Simulation summary

- OH/H co-terminated Si(100)-(2×1), one of each per dimer, OH aligned on one side of the row, recoil ejection of H from the surface, kick along the outward normal to the H atom, which has 1 H-Si bond to the surface and lies 0.64 Å below the highest atom, 1.18 nm² cell at 0 K: r²SCAN+rVV10 on r²SCAN geometries (remark: the same calculation in r2SCAN missed its lab check on differences between elements' cohesive energies) energy to remove a neutral H atom to infinity without relaxation 3.50 eV
- rearranged form of bare monoclinic HfO2(001), then modified (O replaced by 2 Br: 0.9 per nm²), recoil ejection of Br from the surface, kick along the outward normal to the Br atom, which has 3 Br-Hf bonds to the surface and lies 0.69 Å below the highest atom, 1.06 nm² cell at 0 K: RPBE on r²SCAN geometries (remark: not checked against measurements) energy to remove a neutral Br atom to infinity without relaxation 4.79 eV